Crystal  Space group  System  Theory  Remark  Result
beta-N4Si3  P63/m  substitutional rhenium on the silicon site (Re_{Si}), total magnetization (μB): 1 for q = 0, 0 for q = -1  r²SCAN + one-dimensional multiphonon theory with HSE06 coupling  other routes probably dominate; such values missed their lab check badly, and real capture can be far faster  direct nonradiative multiphonon electron capture cross section at T = 300 K, initial charge state 0 9.8e-24 cm²
HfO4Zr  Pc  substitutional cobalt on the hafnium site (Co_{Hf}), total magnetization (μB): 4 for q = -1, 3 for q = -2  DD-r²SCAN + one-dimensional multiphonon theory with HSE06 coupling  a real capture probably passes through an excited state; the host also self-traps holes; from an extrapolated curve; other routes probably dominate; depends on where the coupling is taken; such values missed their lab check badly, and real capture can be far faster  σp (direct multiphonon, 300 K, q = -2) 3.9e-17 cm²
GaInO4Zn  P2/m  hydrogen-oxygen pair (H_{i}–O_{i}), cation-ordered structure, total magnetic moment 1 μB for q = 0 and 0 μB for q = -1  r²SCAN + one-dimensional multiphonon theory with HSE06 coupling  one charge is never the lowest (negative U); near or past the s-wave limit, so it only shows fast capture; such values missed their lab check badly, and real capture can be far faster  σp (direct multiphonon, 300 K, q = -1) 5.8e-12 cm²
diamond cubic Si  -  interstitial germanium atom (Ge_{i}), total magnetization (μB): 1 for q = +1, 0 for q = 0, metastable minimum for q = 0  HSE06 + one-dimensional multiphonon theory  one charge is never the lowest (negative U); from an extrapolated curve; such values missed their lab check badly, and real capture can be far faster  σp (direct multiphonon, 300 K, q = 0) 1.6e-18 cm²; σp (direct multiphonon, 150 K, q = 0) 1.2e-20 cm²; σp (direct multiphonon, 450 K, q = 0) 1e-17 cm²; hole capture coefficient Cp at 300 K by direct multiphonon capture, initial charge state 0 2.5e-11 cm³/s; activation energy of the hole capture cross section near 300 K for charge state 0 0.14 eV
4H-CSi  -  substitutional rhodium on the silicon site (Rh_{Si}), hexagonal Si site, spin moment 1 μB in charge state 0 and 2 μB in charge state -1  HISS + one-dimensional multiphonon theory with HSE06 coupling  from an extrapolated curve; other routes probably dominate; such values missed their lab check badly, and real capture can be far faster  direct nonradiative multiphonon electron capture cross section at T = 300 K, initial charge state 0 7.8e-19 cm²
wurtzite GaN  -  cadmium-vacancy pair (Cd_{Ga}–V_{N}), total magnetization (μB): 0 for q = +2, 1 for q = +1  HISS + one-dimensional multiphonon theory with HSE06 coupling  one charge is never the lowest (negative U); other routes probably dominate; such values missed their lab check badly, and real capture can be far faster  σp (direct multiphonon, 300 K, q = +1) 5.4e-19 cm²
α-Al2O3  R-3c  Ir on Al's site, net spin 1 μB at charge +1 and 0 μB at charge 0  HISS + one-dimensional multiphonon theory with HSE06 coupling  such values missed their lab check badly, and real capture can be far faster  σp (direct multiphonon, 300 K, q = 0) 7.3e-21 cm²
HfO2  Pca21  vacancy of Hf, net spin 1 μB at charge -1 and 0 μB at charge -2  r²SCAN + one-dimensional multiphonon theory with HSE06 coupling  from an extrapolated curve; near or past the s-wave limit, so it only shows fast capture; such values missed their lab check badly, and real capture can be far faster  σp (direct multiphonon, 300 K, q = -2) 4.8e-13 cm²
alpha-quartz O2Si  P3221  oxygen–silicon divacancy (V_{O}–V_{Si}), total magnetization (μB): 0 for q = 0, 1 for q = -1, metastable minimum for q = -1  r²SCAN + one-dimensional multiphonon theory with HSE06 coupling  a lower electronic state was found; the carrier changes its orbital on the way; one vibration describes it poorly; from an extrapolated curve; other routes probably dominate; such values missed their lab check badly, and real capture can be far faster  direct nonradiative multiphonon electron capture cross section at T = 300 K, initial charge state 0 1.1e-17 cm²
bixbyite In2O3  -  substitutional copper on the indium site (Cu_{In}), indium site having 6 oxygen neighbours, mean distance 2.18 Å, excess of spin-up over spin-down worth 2 μB at charge 0 and 1 μB at charge -1, charge -1 relaxed to a metastable form  HISS + one-dimensional multiphonon theory with HSE06 coupling  from an extrapolated curve; such values missed their lab check badly, and real capture can be far faster  direct nonradiative multiphonon electron capture cross section at T = 300 K, initial charge state 0 7.1e-17 cm²
monoclinic ZrO2  P21/c  Te on O's site, on the O site with 4 Zr neighbours at a mean 2.21 Å, net spin 0 μB at charge +6 and 1 μB at charge +5  HISS + one-dimensional multiphonon theory with HSE06 coupling  it has rearranged away from the named sites; one charge is never the lowest (negative U); an unsure charge correction; one vibration describes it poorly; other routes probably dominate; such values missed their lab check badly, and real capture can be far faster  direct nonradiative multiphonon electron capture cross section at T = 300 K, initial charge state +6 8.1e-22 cm²
CuAu-I ordered InGaAs2  P-4m2  In on As's site, net spin 1 μB at charge +1 and 0 μB at charge 0  HISS + one-dimensional multiphonon theory with HSE06 coupling  from an extrapolated curve; such values missed their lab check badly, and real capture can be far faster  σp (direct multiphonon, 300 K, q = 0) 3.1e-14 cm²
wurtzite OZn  P63mc  oxygen divacancy (V_{O}–V_{O}), total magnetization (μB): 0 for q = +2, 1 for q = +1  HISS + one-dimensional multiphonon theory with HSE06 coupling  one charge is never the lowest (negative U); from an extrapolated curve; near or past the s-wave limit, so it only shows fast capture; such values missed their lab check badly, and real capture can be far faster  direct nonradiative multiphonon electron capture cross section at T = 300 K, initial charge state +2 3e-12 cm²
β-Ga2O3  C2/m  gallium vacancy (V_{Ga}), gallium site having 4 oxygen neighbours, mean distance 1.84 Å, excess of spin-up over spin-down worth 2 μB at charge -1 and 1 μB at charge -2, charge -1 relaxed to a metastable form  DD-r²SCAN + one-dimensional multiphonon theory with HSE06 coupling  one charge is never the lowest (negative U); from an extrapolated curve; such values missed their lab check badly, and real capture can be far faster  direct nonradiative multiphonon electron capture cross section at T = 300 K, initial charge state -1 1.6e-22 cm²